When the third transition state for cleavage of the Si–Sn bond in the SiGeSn cluster model SiH2(OH)-SnH3 by HF2⁻ in aqueous solution (3 further explicit waters, etchant at 1 mol/L, associative path; at this point: Si-F forms and H transfer) is calculated with B3LYP-D4/C-PCM, the Si-Sn bond distance (bond to the leaving group) is 4.945 Å, the magnitude of the imaginary frequency ν‡ is 197 cm⁻¹, the silicon–fluorine separation along the forming bond is 2.222 Å and the bond angle between the attacking and departing groups is 85 degrees.